crystal & space group & functional & volume per atom [Å3/atom] \\
\hline
MgThN$_{2}$ & R-3m & r2SCAN & 14.8 \\